Simulation summary

* Si(100)-(2×1) with the dangling bond of every dimer atom saturated by one Cl, Ru atom (bonded to 4 O) of intact adsorbed RuO4, 0.85 nm⁻² coverage: PBEsol ΔSCF on r2SCAN+rVV10 geometries (remark: its lab check passed, but had no case like this; its calibration, in a metal, may not carry over; at best metastable, as a reacted form is lower; a bond of the surface opens; less sure, as electrons probably drifted into a level that the hole pulls down; functionals disagree widely; less sure for a transition metal in a compound) Ru 3d5/2 core-electron binding energy (CEBE) from the adsorbate-free substrate's vacuum level on a scale anchored to one measured line 289.65 eV
* the gas-phase dissociative electron attachment e⁻ + InCl(NMe3) → In(NMe3) + Cl⁻: PBE0-D3(BJ)//ωB97X-D3(BJ) (remark: not checked against measurements) thermodynamic energy threshold E_thr at 0 K 1.02 eV
* amorphous InGaZnO4 of low density (4.75 g/cm³), Ga atom (bonded to 4 O; 3.44 Å from the defect) at interstitial H (charge +1; as a hydroxyl; nearest metals Zn at 2.4 Å, Zn at 2.4 Å, Ga at 2.7 Å, In at 2.9 Å and Zn at 3.4 Å): r²SCAN (remark: such values missed their lab check; a learned potential made the glass; the sign means little, as η is near 1) C_Q(⁷¹Ga) -10.5 MHz, asymmetry parameter η of the electric field gradient tensor 0.90
* Sb_Al defect 2.2 Å beneath the Al/Rh-terminated (110) surface of RhAl: rev-vdW-DF2 Δz of Sb from the topmost clean-surface atoms (positive outward) -2.11 Å, displacement Δr of Sb from its nominal lattice site 0.08 Å, Sb–Rh NN distance 2.54 Å, Sb–Al NN distance 3.04 Å, Bader effective charge of Sb 0.65 e, Δr_max (host atoms) 0.21 Å
* hydroxylated α-cristobalite SiO₂(101) (single silanols, 4.9 OH/nm²), band of the bend of OH bonded to Si (mixed with the motion of the slab's own bonds; one mode per cell) at the reacting site before the step O-MoCl4* + H2O → O-MoCl3(OH)* + HCl (earlier: MoCl5 binds at O-H and loses Cl as HCl), 1.6 nm² surface cell: rev-vdW-DF2 (remark: not checked against measurements) surface-normal component of the infrared intensity per cell 4.4 km/mol
* single molybdenum adatom at the B-type step edge, with its triangular microfacet, on platinum (111): RPBE (remark: the same calculation in r2SCAN+rVV10 missed its lab check on barriers; the adatom is metastable, as it's lower once it enters or rearranges the surface; the program warned about an electronic state) downhill exchange barrier at the step, from the upper edge 0.244 eV, additional step-edge barrier for exchange descent, taken as descent saddle energy minus terrace saddle energy -0.027 eV
* RuO₃(OH)* fragmentation step giving RuO₃* + OH* on an Ru(0001) slab: RPBE//rev-vdW-DF2 (remark: the top lies below the separated reactants or products) ETS − EIS, with the adsorbed reactant as initial state -0.21 eV
* polar o-phase of ZrO₂ (Pca2₁), unstrained: GGA-PBEsol a 5.257 Å, lattice parameter b 5.051 Å, lattice parameter c 5.071 Å
* 4H-SiC [P6₃mc], hydrogen–chlorine defect pair (Hᵢ–Cl_C), 4H polytype, charge +1, C1 symmetry, local vibrational mode: the 3rd highest of 3, a bend or wag of H across its bond to Si: HSE06 at r2SCAN's lattice harmonic frequency ω 1302 cm^-1
* 2H-MoS₂ (monolayer, free-standing), defect: CH_S: HSE (remark: such values missed their lab check) E(−/0) - E_VBM 0.58 eV, E_CBM - E(−/0) 1.64 eV, vacuum-referenced (0/-1) charge transition level -5.80 eV
* non-crystalline In-Ga oxide of metal composition In:Ga = 1:2, 11 O atoms (those within 4 Å of the defect) at an O vacancy (charge 0; the missing O was bonded to 4 Ga; nearest metals Ga at 1.8 Å, Ga at 2.1 Å, Ga at 2.3 Å, Ga at 2.3 Å and Ga at 3.2 Å): r²SCAN (remark: not checked against measurements; a learned potential made the glass) initial-state contribution to the mean oxygen 1s binding-energy shift from the same atoms in the absence of the defect 0.11 eV
* amorphous Si₃N₄ film surface with NH₂ and NH site densities of 4.3 and 4.3 nm⁻², respectively, reaction N-H* + HfCp(NMe2)3 → N-Hf(C5H5)(NMe2)2* + HNMe2 (HfCp(NMe2)3 = (cyclopentadienyl)tris(dimethylamido)hafnium) at a full inhibitor layer of trichloro(propyl)silane (bound by Si(nPr)Cl3 + H* → SiC3H7Cl2* + HCl; 2.6 per nm²), surface cell area 1.16 nm²: rev-vdW-DF2//r2SCAN+rVV10 (remark: not checked against measurements; from a constrained structure, not a true saddle; its edge-sharing tetrahedra may be unusually reactive; one patch of a glass that a learned potential made; the slab has a lower form) transition-state energy relative to the separated reactants 2.90 eV, activation barrier from the adsorbed state 3.59 eV, ETS(inhibited) − ETS(uninhibited), each at its best site 3.20 eV
* Al [Fm-3m], Re on Al's site at the top of the slip by 1/6[11-2] on (111): PBEsol on r2SCAN geometries (remark: not checked against measurements; the reference site may not be converged) segregation energy at the site closest to the fault plane (negative = bound) 0.228 eV, ΔE_seg (most favorable site near the fault, negative = segregation favored) -0.044 eV
* CH₃ adsorbed on the clean Ir(111) surface, non-dissociative adsorption, θ = 0.98 nm⁻²: r2SCAN+rVV10 (remark: this method missed its lab check) E_ads (negative for stable adsorption) -2.07 eV
* non-crystalline Ga-Zn oxide of metal composition Ga:Zn = 2:1, Ga atom (bonded to 4 O; 3.78 Å from the defect) (the higher in shift of 2 such) at an O vacancy (charge 0; the missing O was bonded to 3 Ga; nearest metals Ga at 1.4 Å, Ga at 1.6 Å, Ga at 2.3 Å, Zn at 3.2 Å and Ga at 3.3 Å): r²SCAN (remark: not checked against measurements; a learned potential made the glass; with the core hole its sign may differ) initial-state contribution to the Ga 1s binding energy shift from the average over Ga atoms in the defect-free film 0.27 eV, ΔEB(Ga 1s, initial state) with respect to the same site in the defect-free cell -0.29 eV
* zinc-blende GaAs [F-43m], O on As's site, charge 0, spin 1/2, about C3v symmetry, nucleus: As with 4 Ga at 2.45 to 2.51 Å, 4.57 Å from the atom with the most spin, mean of 6 alike: HSE (remark: this charge is never the stable one; the isotropic part lacks core polarization; in a test radical the isotropic part was over 25% off the all-electron value) arsenic-75 hyperfine tensor eigenvalue with the smallest absolute value 1.42 MHz, ⁷⁵As A-tensor principal value (second largest in magnitude) 1.68 MHz, largest-magnitude principal value of the ⁷⁵As hyperfine tensor 7.67 MHz
* splitting of BH₂OC(CH₃)(CHC(CH₃)(O))* on Mo(321) into co-product adsorbates acetylacetonate (acac*) and BH₂*, acac: acetylacetonate: RPBE//rev-vdW-DF2 ETS − EIS, with the adsorbed reactant as initial state 0.50 eV, ETS − E(gas-phase reactant) -1.34 eV
* Nb substitutional at the Zr site of freestanding single-layer 1T-ZrS₂: r2SCAN+rVV10 (remark: a lower bound, as the guest's own compounds aren't counted; not checked against measurements) E_form of the neutral defect, Zr-rich, Nb reference: bcc bulk 2.40 eV, E_form of the neutral defect, S-rich, Nb reference: bcc bulk -2.79 eV
* reaction Ti(CH3)(Cp)* → Ti(CH3)* + (Cp)* on N/Ti-terminated TiN(100): r2SCAN+rVV10//rev-vdW-DF2 (remark: the same calculation in rev-vdW-DF2 missed its lab check; only an estimate, as no saddle converged) ETS − EIS, with the adsorbed reactant as initial state 2.68 eV
* MoCl5 adsorbed on bare Cu(111), coverage 1.14 per nm², intact: r2SCAN+rVV10 in VASP (remark: this method missed its lab check; may be in another magnetic state) E_ads (negative for stable adsorption) -3.84 eV
* a-TiO₂ (4.1 OH/nm²), reaction [C4H9S]* + Ru(tmm)(CO)3 → [C4H9S]Ru(tmm)(CO)2* + CO (Ru(tmm)(CO)3 = tricarbonyl(trimethylenemethane)ruthenium) at a full inhibitor layer of butanethiol (bound by BuSH + OH* → C4H9S* + H2O; 2.7 per nm²), less one molecule per cell,, at a gas pressure of 10 Pa, in a 1.46 nm² simulation cell: transition-state theory on r2SCAN+rVV10 (remark: not checked against measurements; from a constrained structure, not a true saddle; one patch of a glass that a learned potential made; with estimated vibrations) log10 of the net turnover frequency in s⁻¹ at 150 °C, neglecting competing reactions -5.0, log10 of the net turnover frequency in s⁻¹ at 250 °C, neglecting competing reactions -4.1, log10 of the net turnover frequency in s⁻¹ at 350 °C, neglecting competing reactions -3.5
* gaseous Ni(acac), name: (acetylacetonato)nickel: ωB97M-V//ωB97X-D3(BJ) Ni 4s component of the MO hosting the attached electron after geometry relaxation of the anion 61 %, portion of the geometry-optimised anion's extra-electron orbital falling outside the shells occupied in the free atoms 31 %, root-mean-square (RMS) radius of the orbital occupied by the extra electron in the geometry-optimized anion 2.5 Å
* gas-phase ligand-exchange reaction Rh(CH₂CHCH₂)₃ + SiH₂Cl₂ → Rh(CH₂CHCH₂)₂Cl + SiH₂ClCH₂CHCH₂: r2SCAN-D4//ωB97X-D3(BJ) (remark: not checked against measurements; part of the path wasn't followed, so the barrier may be higher) activation enthalpy ΔH‡ at 298 K for the singlet pathway from isolated reactants 77.2 kJ mol⁻¹
* CoSi2 [Fm-3m], Ir on Si's site: GGA-PBEsol (remark: not checked against measurements) ΔEf relative to the most stable Ir site (Co-rich limit set by E_f = 0 for a native defect) 1.27 eV, ΔEf relative to the most stable Ir site (Si-rich limit set by E_f = 0 for a native defect) 2.56 eV, defect formation energy relative to the lowest-energy Ir site, with chemical potentials halfway between their extremes 1.92 eV
* gas-phase dissociation BCl2(NEt2) → BCl2 + NEt2: ωB97M-V//ωB97X-D3(BJ) (remark: not checked against measurements) 0 K bond dissociation energy 5.42 eV
* gas-phase dissociative ionization e⁻ + Mg(NEt2)(OH) → Mg(OH)⁺ + NEt2 + 2 e⁻: B2GP-PLYP-D3(BJ)//ωB97X-D3(BJ) (remark: not checked against measurements) thermodynamic energy threshold E_thr at 0 K 10.46 eV
* complex of one oxygen vacancy and 2 hydrogen atoms near the a-SiO₂/a-InGaZnO₄ interface, 0.8 Å from interface 1 on the amorphous InGaZnO₄ side: HSE (remark: one site in one model; the passivant doesn't stay bonded at the defect; its depth differs with its charge) net spin magnetic moment in charge state +4 0.00 μB
* Ir(cyclo[C(CHCH3)CHCHCHCH]) adsorbed on Si-terminated IrSi(011) (axes b < a < c): rev-vdW-DF2 minimum bond length from adsorbed-species iridium to surface silicon 2.35 Å, shortest Ir_ads–Ir_surf distance 2.79 Å, minimum bond length from adsorbed-species carbon to surface silicon 1.96 Å, max. C-C bond length (adsorbate) 1.53 Å, maximum Ir–C bond distance in the adsorbate 2.38 Å
* N in place of one Si atom 4.6 Å below the Si/Ti-terminated C54-TiSi2(131) surface, axes a < b < c, N relaxes off the site: rev-vdW-DF2 Δz of N from the topmost clean-surface atoms (positive outward) -4.66 Å, displacement Δr of N from its nominal lattice site 1.16 Å, N–Si NN distance 1.82 Å, N–Ti NN distance 1.92 Å, Bader effective charge of N -1.67 e, Δr_max (host atoms) 0.27 Å
* P substituting for Si at the coincidence interface of Si-terminated CoSi2(111) with β-Si3N4(0001), substituting for Si 0.7 Å from the interface plane, one solute atom per 0.49 nm², matched at 4:1 surface cells, rotated by 0°, Si3N4 strained by -1.2% and -1.2%: r²SCAN (remark: not checked against measurements; an idealized interface, with no sites tried inside the Si3N4) segregation energy relative to a substitutional site in bulk CoSi₂ (negative = favorable segregation) 0.33 eV
* amorphous indium gallium zinc oxide with an atomic ratio of In:Ga:Zn = 1:3:2, O atom (bonded to 1 In, 1 Ga and 1 Zn; 2.87 Å from the defect) at an O vacancy holding one H (charge +1; as H on metal; the missing O was bonded to 2 In, 1 Ga and 1 Zn; nearest metals In at 2.1 Å, In at 2.2 Å, Ga at 2.2 Å, Zn at 2.6 Å and Zn at 3.6 Å): r²SCAN (remark: such values missed their lab check; a learned potential made the glass) C_Q (e²qQ/h) of ¹⁷O 4.53 MHz, asymmetry parameter η of the electric field gradient tensor 0.75
* amorphous In-Ga-Zn oxide (In:Ga:Zn = 3:1:1), O atom (bonded to 2 In and 1 Ga; 2.99 Å from the defect) at an O vacancy (charge +2; the missing O was bonded to 2 In and 2 Zn; nearest metals In at 2.2 Å, In at 2.3 Å, Zn at 2.4 Å, Zn at 2.8 Å and Zn at 3.0 Å): HSE06 on r2SCAN geometries (remark: such values missed their lab check; a learned potential made the glass) C_Q (e²qQ/h) of ¹⁷O 2.83 MHz